Simulation summary

When the decomposition of adsorbed TaCl5 to adsorbed TaCl4 and adsorbed Cl on aluminum-terminated Al3Ta(110) with 17.2 preadsorbed aluminum atoms per square nanometer (lateral cell area: 1.4 nm²) is calculated with harmonic transition-state theory on optB88-vdW//rev-vdW-DF2 (remark: the same calculation in rev-vdW-DF2 missed its lab check on clean surfaces' barriers; no saddle was found on the path; may be too fast, as any rise to the separated fragments isn't counted), the log10 γ at 300 °C, γ = reaction probability per gas-surface collision is 0.0.
When a defect pair of a Ti-for-Hf substitution and a Sc-for-Hf substitution in ferroelectric orthorhombic HfO2 (charge 0, spin 1/2, about C1 symmetry, nucleus: Hf with 7 O at 2.02 to 2.30 Å, 2.3 Å from the atom with the most spin) is calculated with HSE (remark: a lower, rearranged state exists; the electron may be partly the host's own), the net unpaired spin inside the atomic Voronoi polyhedron is -0.010 electrons, the PAW-sphere p spin population of the atom is -0.001 electrons and the d contribution to the site's PAW-sphere spin magnetisation is -0.010 electrons.
We ran r2SCAN with semicore states on an In atom (bonded to 5 O at 2.07 to 2.20 Å) (the lower in coupling of 2 such) in glassy In2O3 (pristine, quenched model 6) (remark: such values missed their lab check, which had only other elements; a learned potential made the glass) and found that its ¹¹⁵In quadrupolar coupling constant C_Q is -242 MHz.
When a Mo-for-Mg substitution in MgZn3Se4 [P-43m, No. 215] (alloy with an ordered atomic arrangement) is calculated with HSE (remark: less sure for a partly filled d or f shell; a charge may not be stable; the host's gap may be too narrow), the E(-1/0) - E_VBM is 2.59 eV and the E_CBM - E(-1/0) is 0.05 eV.
We ran HSE06//r2SCAN+rVV10 on the removal of one surface atom as GeF(g) on (2×1)-reconstructed Ge(100) with OH/H-capped dimers (one of each per dimer, every OH on the same side of the row) after OH→F exchange of 3.1 per nm² (A = 1.28 nm² per surface cell) (remark: not checked against measurements; an upper bound) and found that its ΔE_removal at the most favorable site found, with any ligands drawn from the surface is 4.78 eV.
When a bilayer of GaSe-type GaInS2 (S-Ga-In-S from the bottom) in AbbA CbbC stacking (atomic planes listed from the bottom, A/B/C for anions and a/b/c for cations) is calculated with rev-vdW-DF2 with spin-orbit coupling (remark: not checked against measurements), the calculated band-gap energy is 1.31 eV.
We ran DD-PBE0 on HSE06 geometries on an Y-for-Ge substitution in α-quartz GeO2 (charge +2, spin 3/2, about C1 symmetry, nucleus: Ge with 4 O at 1.74 to 1.79 Å, 1.79 Å from the atom with the most spin) (remark: a lower, rearranged state exists; a state with opposed spins is lower; the ground state is unsure; the isotropic part lacks core polarization) and found that its isotropic component of the germanium-73 hyperfine tensor is 8.61 MHz and its anisotropic ⁷³Ge hyperfine coupling constant b (A∥ = a + 2b) is 0.18 MHz.
We ran binary-encounter-Bethe (BEB) theory on Hartree-Fock orbitals with an ωB97M-V threshold on gaseous Sn(O)Me (name: methyloxotin) (remark: this method missed its lab check; its ionization threshold is unsure) and found that its maximum total electron-impact ionization cross section is 8.12 Å².
When the etch step (*O)SiF(CH3)2 + HF(g) + H2O(g) → *OH + H2O(g) + SiF2(CH3)2(g) (HF breaking the last Si-O back bond, with H2O as the proton's relay) on α-cristobalite SiO2(101) slab terminated by 4.9 single Si–OH groups per nm² of surface (1.63 nm² slab model) is calculated with r2SCAN+rVV10 (remark: this method missed its lab check on barriers), the energy barrier from the adsorbed reactants to the transition state is 0.82 eV, the energy of the transition state with respect to the infinitely separated reactants is -0.59 eV, the reverse activation energy relative to the adsorbed products is 0.72 eV and the overall Ea (max. rise from any state to a later one, incl. desorption) is 1.35 eV.
When a defect pair of a Sc-for-Ga substitution and a Fe-for-Ga substitution in GaN (charge +1, spin 2, about C1 symmetry, nucleus: Sc with 4 N at 2.04 to 2.13 Å, part of the defect, 3.2 Å from the atom with the most spin) is calculated with DD-PBE0 on HSE06 geometries, the net unpaired spin inside the atomic Voronoi polyhedron is 0.004 electrons.
When those unreacted Si-H bonds that were held in place (7 per cell) around the step Si-H* + Hf(NMe2)4 → Si-Hf(NMe2)3* + HNMe2 on H-passivated 4H-SiC(0001) with one H per top-layer Si atom (A_cell = 1.0 nm²) is calculated with finite-field PBEsol (remark: not checked against measurements; the product may have lower forms; each bond is taken as a local mode), the total integrated IR intensity of their stretching bands after the step (out-of-plane polarization) is 62 km/mol.
We ran RPBE//rev-vdW-DF2 on the reaction Sc(MeCp)3* → Sc(MeCp)2* + (MeCp)* on Al/Sc-terminated Al3Sc(111) precovered with 3.4 C2H5 per nm² (2.03 nm² cell) (remark: the barrier may be too high, as the path starts above the reactants' lowest state; only an estimate, as no saddle converged) and found that its transition-state level on the energy profile, with the gas-phase reactant as zero is 3.48 eV.
We ran a mean-field microkinetic model on rev-vdW-DF2 (worse than guessing on published processes) on Mo(C6H6)2/Si2Cl6/H2 thermal ALD of Mo3Si (dosed in that order) on Si-terminated Mo3Si(110) (doses: 10 Pa for 2 s then 100 Pa for 10 s then 100 Pa for 10 s, with 5 s purges) (remark: this model missed its lab check; the model has no sink for the precursor's carbon, so any that stays limits growth; some by-products' volatility is assumed; self-limited growth, off the film's composition, with solid C favoured) and found that its net Si GPC at 300 °C is 1.0 atoms/nm².
We ran r²SCAN on an Os interstitial in WN [Pm-3m, No. 221] (remark: not checked against measurements; a lower, disordered structure isn't counted; a lower resting form isn't counted; it pushes an atom of W off its site) and found that its solution energy of Os relative to bulk Os is 2.48 eV.
When a free-standing 0.5 nm thick (100) film of Al2Sc [Fd-3m] (5 atomic layers, both faces Al-terminated) is calculated with r²SCAN, the geometry-optimised interlayer separation (layers 1 and 2 from the top) is 0.989 Å, the geometry-optimised interlayer separation (layers 2 and 3 from the top) is 0.869 Å and the geometry-optimised interlayer separation (layers 3 and 4 from the top) is 0.869 Å.
When gaseous Zr(SiH3)Cl3 (name: trichloro(silyl)zirconium) is calculated with binary-encounter-Bethe (BEB) theory on G0W0 levels//ωB97X-D3(BJ) (remark: not checked against measurements), the maximum total electron-impact ionization cross section is 19.1 Å² and the electron energy at the ionization cross section maximum is 66 eV.
We ran r2SCAN+rVV10 with HSE06 band edges on a Cu-for-Ge substitution in cristobalite-like GeSe2 [I-42d, No. 122] (remark: less sure for a partly filled d or f shell; a charge may not be stable; an unsure finite-size correction; this method missed its lab check) and found that its E(-3/-2) - E_VBM is 2.21 eV and its E_CBM - E(-3/-2) is 0.16 eV.
When an O vacancy with added N near the interface of amorphous SiO2 on amorphous InGaZnO4 (1.3 Å into the amorphous InGaZnO4 from interface 1) is calculated with r²SCAN (remark: one site in one model; one charge is only metastable; the glass itself may hold the carrier; the passivant doesn't stay bonded at the defect; includes a wider rearrangement of the stack; an unsure charge correction; the same calculation in HSE06 missed its lab check), the Et − Ev (+4/+3), a-InGaZnO4 is 1.59 eV.
When an O atom (bonded to 2 Ga; 1.76 Å from the defect) at interstitial H (charge +1; as a hydroxyl; nearest metals Ga at 2.5 Å, Ga at 2.6 Å, In at 2.7 Å, Ga at 3.2 Å and Ga at 3.4 Å) in a-InGaO (In:Ga = 1:5) is calculated with r²SCAN (remark: not checked against measurements; a learned potential made the glass; includes a lasting rearrangement of the glass; without the cell's charged background, about 0.2 eV higher per unit of positive charge; with the core hole its sign may differ), the initial-state O 1s binding energy relative to the average for oxygen in the defect-free film is -0.74 eV and the ΔEB(O 1s, initial state) with respect to the same site in the defect-free cell is 0.29 eV.
We ran PBEsol ΔSCF on HSE06+D3(BJ) geometries on a Si atom (bonded to 4 O at 1.58 to 1.80 Å; 2.7 Å from the defect's centre; 3.8 Å into the amorphous SiO2 from the interface) at an O vacancy (charge +2; 1.8 Å into the amorphous SiO2 from the interface) in a stack of non-crystalline SiO2 on top of a single MoS2 monolayer (remark: atoms' shifts narrowly missed their lab check; one small model of the interface; includes a wider rearrangement of the stack; the frozen core made Si's shifts 12% too large in test molecules) and found that its core-level shift (CLS) of Si 2p from its mean binding energy inside the pristine (defect-free) amorphous SiO2 is 2.03 eV, its initial-state contribution to the Si 2p core-level shift relative to the mean line position inside defect-free amorphous SiO2 is 2.32 eV and its final-state shift ΔEFS(Si 2p) vs. the mean line inside a-SiO2 without the defect is -0.29 eV.
We ran HSE06 at r2SCAN's lattice on a defect pair of a Zr-for-La substitution and a Si-for-La substitution in hexagonal La2O3 (q = +2, point group C1, approximately Cs) and found that its interatomic distance d_Si–O from the defect Si, averaged over 4 adjacent O atoms is 1.655 Å.
When an O atom (bonded to 2 Ga and 2 Zn; 2.26 Å from the defect) at an O vacancy holding two H (charge 0; as two H on metals; the missing O was bonded to 2 Ga and 2 Zn; nearest metals Zn at 1.9 Å, Ga at 2.0 Å, Ga at 2.1 Å, Zn at 2.4 Å and Zn at 3.4 Å) in amorphous In-Ga-Zn oxide (In:Ga:Zn = 1:3:2) is calculated with r²SCAN (remark: such values missed their lab check; a learned potential made the glass), the electric quadrupole coupling constant C_Q of the O-17 nucleus is 3.58 MHz and the quadrupolar asymmetry parameter ηQ is 0.81.
We ran r2SCAN+rVV10 on WCl5 adsorbed on a free monolayer of MoS2, with one top S in 16 missing (coverage 0.72 per nm², intact) (remark: not checked against measurements; at best metastable, as a reacted form is lower in r2SCAN+rVV10) and found that its adsorption energy (negative if bound) is -0.58 eV.
When a regular Ga-O bond near the interface of SiO2 on the polar faces of GaN (0.0 Å into the GaN from interface 1, the Ga face, (0001), of GaN against SiO2, total charge 0, reaction: Ga-O + H2 → Ga-H + H-O) is calculated with r2SCAN + harmonic transition-state theory (remark: one path at one site in one model; an end point may not be fully relaxed; only H's modes are counted; no tunnelling; not checked against measurements), the forward kinetic isotope effect, kH/kD, at 125 °C is 1.5, the forward kinetic isotope effect, kH/kD, at 400 °C is 1.7, the ratio of reverse rate constants for H and D, kr(H)/kr(D), at 125 °C is 2.7 and the ratio of reverse rate constants for H and D, kr(H)/kr(D), at 400 °C is 2.0.